Calculated properties

A N interstitial (Nᵢ) in Hf₃BN₂ in Immm, orthorhombic was studied in r²SCAN, where its binding energy for single-N insertion equals -0.87 eV, its excess volume of the cell with one added N atom over the pristine cell equals 6.0 Å³ and its ΔM_tot of the cell on adding one N atom equals 0.00 Bohr magnetons.
A N interstitial (Nᵢ) in Sc₄ZrN₅ in Immm, orthorhombic was studied in r²SCAN, where its binding energy for single-N insertion equals -3.07 eV, its excess volume of the cell with one added N atom over the pristine cell equals 10.0 Å³ and its ΔM_tot of the cell on adding one N atom equals 0.00 Bohr magnetons.
Within r²SCAN, interstitial N in Ti5O2 in C2/c is found to have a binding energy for single-N insertion of 3.67 eV, an excess volume of the cell with one added N atom over the pristine cell of 1.7 Å³ and a ΔM_tot of the cell on adding one N atom of 0.00 Bohr magnetons.
An interstitial N atom (Nᵢ) in MnFe₆Co₅ in Cmmm, orthorhombic was studied in r²SCAN, where its binding energy for single-N insertion equals -0.29 eV, its excess volume of the cell with one added N atom over the pristine cell equals 5.1 Å³ and its ΔM_tot of the cell on adding one N atom equals -1.25 Bohr magnetons.
An interstitial N atom (Nᵢ) in CdZn₄Te₄S in Imm2, orthorhombic was studied in r²SCAN+rVV10, where its binding energy for single-N insertion equals -3.02 eV, its excess volume of the cell with one added N atom over the pristine cell equals 14.4 Å³ and its ΔM_tot of the cell on adding one N atom equals 1 Bohr magnetons.
Within r²SCAN, an interstitial N atom (Nᵢ) in TaW₃ in Immm, orthorhombic is found to have a binding energy for single-N insertion of 0.21 eV, an excess volume of the cell with one added N atom over the pristine cell of 8.4 Å³ and a ΔM_tot of the cell on adding one N atom of 0.00 Bohr magnetons.
Within r²SCAN, interstitial N in Co14Ni in P42/mnm is found to have a binding energy for single-N insertion of -1.07 eV, an excess volume of the cell with one added N atom over the pristine cell of 7.6 Å³ and a ΔM_tot of the cell on adding one N atom of -0.39 Bohr magnetons.
Within r²SCAN, interstitial N in Fe6GaB2 in Immm is found to have a binding energy for single-N insertion of -0.74 eV, an excess volume of the cell with one added N atom over the pristine cell of 7.0 Å³ and a ΔM_tot of the cell on adding one N atom of -0.47 Bohr magnetons.